Simulation summary

compound	symmetry	system	method	remark	result
ordered W₀.₅Mo₀.₅S₂	P-6m2, hexagonal	-	GFN1-xTB (tight binding)	doubtful: it relaxed to a cell whose proportions differ from the given one's by over 8%	C33 86.15 GPa; C44 9.74 GPa; Poisson's ratio (Hill) 0.278
HgCl₂	R-3m, rhombohedral	-	optB88-vdW	-	C33 27.74 GPa; C44 7.14 GPa; Poisson's ratio (Hill) 0.332
NbAuMg	P6₃/mmc, hexagonal	-	DFT-r2SCAN	-	C33 252.0 GPa; C44 18.35 GPa; Poisson's ratio (Hill) 0.388; polycrystalline longitudinal elastic wave velocity v_l 4.132 km/s; speed of sound (shear waves, polycrystal) 1.765 km/s; θ_D from elastic constants 228.8 K
Pt5Sn2	P4/mmm	-	DFT-HSE06	-	C33 243.4 GPa; C44 89.23 GPa; Poisson's ratio (Hill) 0.345; polycrystalline longitudinal elastic wave velocity v_l 4.154 km/s; speed of sound (shear waves, polycrystal) 2.022 km/s; θ_D from elastic constants 260.9 K
Au2CuSnTe4	I-42m	-	DFT-HSE06	-	C33 67.19 GPa; C44 24.38 GPa; Poisson's ratio (Hill) 0.366; polycrystalline longitudinal elastic wave velocity v_l 3.147 km/s; speed of sound (shear waves, polycrystal) 1.445 km/s; θ_D from elastic constants 155.4 K
V₅OsSi₂	P-4m2, tetragonal	-	DFT-PBEsol	-	C33 504.8 GPa; C44 129.9 GPa; Poisson's ratio (Hill) 0.249; polycrystalline longitudinal elastic wave velocity v_l 7.238 km/s; speed of sound (shear waves, polycrystal) 4.182 km/s; θ_D from elastic constants 594.6 K
Nb₂Pt₂Se₅Te₃	P3m1, trigonal	-	rVV10	-	C33 34.17 GPa; C44 17.06 GPa; Poisson's ratio (Hill) 0.265
WPt₃	R-3m, rhombohedral	-	DFT-r2SCAN	-	C33 466.0 GPa; C44 69.93 GPa; Poisson's ratio (Hill) 0.380; polycrystalline longitudinal elastic wave velocity v_l 4.244 km/s; speed of sound (shear waves, polycrystal) 1.865 km/s; θ_D from elastic constants 252.2 K
Sc₃Sb₂Te	P-3m1, trigonal	lattice fixed to that of Y₃Sb₂Te	DFT-HSE06	-	C33 69.27 GPa; C44 25.63 GPa; Poisson's ratio (Hill) 0.191; polycrystalline longitudinal elastic wave velocity v_l 3.833 km/s; speed of sound (shear waves, polycrystal) 2.370 km/s; θ_D from elastic constants 251.9 K
Ti4AlC2O	P-6m2	-	DFT-PBEsol	-	C33 352.2 GPa; C44 128.2 GPa; Poisson's ratio (Hill) 0.197; polycrystalline longitudinal elastic wave velocity v_l 8.923 km/s; speed of sound (shear waves, polycrystal) 5.483 km/s; θ_D from elastic constants 795.1 K
In3GaP4	I-42m	-	DFT-r2SCAN	-	C33 106.8 GPa; C44 51.73 GPa; Poisson's ratio (Hill) 0.270; Vickers hardness H_V from an empirical formula 5.940 GPa; polycrystalline longitudinal elastic wave velocity v_l 5.205 km/s; speed of sound (shear waves, polycrystal) 2.922 km/s
Sc₆In₂ON	P4/mmm, tetragonal	-	DFT-r2SCAN	-	C33 210.2 GPa; C44 83.15 GPa; Poisson's ratio (Hill) 0.203; polycrystalline longitudinal elastic wave velocity v_l 6.594 km/s; speed of sound (shear waves, polycrystal) 4.024 km/s; θ_D from elastic constants 507.9 K
ScYAsSb	R3m, rhombohedral	-	DFT-r2SCAN	-	C33 125.1 GPa; C44 61.01 GPa; Poisson's ratio (Hill) 0.240; polycrystalline longitudinal elastic wave velocity v_l 5.025 km/s; speed of sound (shear waves, polycrystal) 2.938 km/s; θ_D from elastic constants 331.8 K
Mg₂InSbO₆	R3, rhombohedral	-	optPBE-vdW	-	C33 239.4 GPa; C44 74.96 GPa; Poisson's ratio (Hill) 0.275; polycrystalline longitudinal elastic wave velocity v_l 6.797 km/s; speed of sound (shear waves, polycrystal) 3.787 km/s; θ_D from elastic constants 554.0 K
MgGeTeO₆	P312, trigonal	-	DFT-PBEsol	-	C33 161.2 GPa; C44 55.35 GPa; Poisson's ratio (Hill) 0.266; polycrystalline longitudinal elastic wave velocity v_l 6.467 km/s; speed of sound (shear waves, polycrystal) 3.649 km/s; θ_D from elastic constants 545.2 K
DyFe₃B₂	P6/mmm, hexagonal	-	DFT-PBEsol	-	C33 182.8 GPa; C44 147.2 GPa; maximum spin magnetic moment on a single atom 4.786 μB; Poisson's ratio (Hill) 0.334; polycrystalline longitudinal elastic wave velocity v_l 5.645 km/s; speed of sound (shear waves, polycrystal) 2.821 km/s
Zr4WC4	I4/m	-	HSE12s	-	C33 429.4 GPa; C44 129.1 GPa; Poisson's ratio (Hill) 0.216; polycrystalline longitudinal elastic wave velocity v_l 7.267 km/s; speed of sound (shear waves, polycrystal) 4.376 km/s; θ_D from elastic constants 605.6 K
Li₃NbO₄	I-42m, tetragonal	-	DFT-PBEsol	-	C33 84.03 GPa; C44 46.72 GPa; Poisson's ratio (Hill) 0.285; polycrystalline longitudinal elastic wave velocity v_l 5.664 km/s; speed of sound (shear waves, polycrystal) 3.107 km/s; θ_D from elastic constants 459.4 K
LaCo₂Zn₂	I4/mmm, tetragonal	-	DFT-PBEsol	-	C33 169.7 GPa; C44 36.31 GPa; Poisson's ratio (Hill) 0.364; polycrystalline longitudinal elastic wave velocity v_l 4.366 km/s; speed of sound (shear waves, polycrystal) 2.019 km/s; θ_D from elastic constants 267.5 K
SrPdAl	P-62m, hexagonal	-	DFT-r2SCAN	-	C33 115.0 GPa; C44 36.19 GPa; Poisson's ratio (Hill) 0.361; polycrystalline longitudinal elastic wave velocity v_l 3.999 km/s; speed of sound (shear waves, polycrystal) 1.866 km/s; θ_D from elastic constants 221.8 K
Cs₂MgH₄	I4/mmm, tetragonal	-	DFT-PBEsol	-	C33 30.57 GPa; C44 7.38 GPa; Poisson's ratio (Hill) 0.205; polycrystalline longitudinal elastic wave velocity v_l 3.043 km/s; speed of sound (shear waves, polycrystal) 1.853 km/s; θ_D from elastic constants 229.6 K
CoNiPd₂	P-6m2, hexagonal	-	DFT-PBEsol	-	C33 354.1 GPa; C44 62.87 GPa; maximum spin magnetic moment on a single atom 1.953 μB; Poisson's ratio (Hill) 0.337; polycrystalline longitudinal elastic wave velocity v_l 5.404 km/s; speed of sound (shear waves, polycrystal) 2.679 km/s
Ba₂RuZnN	P4/mmm, tetragonal	-	DFT-r2SCAN	-	C33 269.3 GPa; C44 20.55 GPa; Poisson's ratio (Hill) 0.287; polycrystalline longitudinal elastic wave velocity v_l 4.063 km/s; speed of sound (shear waves, polycrystal) 2.221 km/s; θ_D from elastic constants 251.6 K
Hf2Zr2O	P4/mmm	-	DFT-PBEsol	-	C33 220.3 GPa; C44 88.33 GPa; Poisson's ratio (Hill) 0.276; polycrystalline longitudinal elastic wave velocity v_l 4.856 km/s; speed of sound (shear waves, polycrystal) 2.699 km/s; θ_D from elastic constants 342.2 K
WMo₂TaSe₈	P3m1, trigonal	-	rVV10	-	C33 56.39 GPa; C44 12.09 GPa; Poisson's ratio (Hill) 0.256
YScTe	P4/nmm, tetragonal	-	SG4	-	C33 129.2 GPa; C44 43.63 GPa; Poisson's ratio (Hill) 0.286; polycrystalline longitudinal elastic wave velocity v_l 4.576 km/s; speed of sound (shear waves, polycrystal) 2.505 km/s; θ_D from elastic constants 287.7 K
HfRhIn₅	P4/mmm, tetragonal	-	DFT-PBEsol	-	C33 148.8 GPa; C44 35.48 GPa; Poisson's ratio (Hill) 0.329; polycrystalline longitudinal elastic wave velocity v_l 3.870 km/s; speed of sound (shear waves, polycrystal) 1.953 km/s; θ_D from elastic constants 235.8 K
K2HgSiTe4	I-42m	-	DFT-PBEsol	-	C33 49.85 GPa; C44 5.60 GPa; Poisson's ratio (Hill) 0.302; polycrystalline longitudinal elastic wave velocity v_l 2.423 km/s; speed of sound (shear waves, polycrystal) 1.290 km/s; θ_D from elastic constants 135.1 K
La₄Zn₂In	R-3m, rhombohedral	-	DFT-r2SCAN	-	C33 80.67 GPa; C44 5.27 GPa; Poisson's ratio (Hill) 0.384; polycrystalline longitudinal elastic wave velocity v_l 2.815 km/s; speed of sound (shear waves, polycrystal) 1.222 km/s; θ_D from elastic constants 132.6 K
Sc₄Sb₂PS	P4/mmm, tetragonal	-	DFT-PBEsol	-	C33 198.8 GPa; C44 34.72 GPa; Poisson's ratio (Hill) 0.252; polycrystalline longitudinal elastic wave velocity v_l 5.651 km/s; speed of sound (shear waves, polycrystal) 3.254 km/s; θ_D from elastic constants 388.6 K
Sc₅Ag₄Li	P4/mmm, tetragonal	-	DFT-r2SCAN	-	C33 82.57 GPa; C44 40.21 GPa; Poisson's ratio (Hill) 0.321; polycrystalline longitudinal elastic wave velocity v_l 4.379 km/s; speed of sound (shear waves, polycrystal) 2.250 km/s; θ_D from elastic constants 275.7 K
ordered Mg₀.₂₅Zn₀.₇₅Se	P-4m2, tetragonal	lattice fixed to that of CdZn₃Se₄	BLYP	-	C33 64.06 GPa; C44 28.47 GPa; Poisson's ratio (Hill) 0.285; polycrystalline longitudinal elastic wave velocity v_l 4.110 km/s; speed of sound (shear waves, polycrystal) 2.255 km/s; θ_D from elastic constants 253.0 K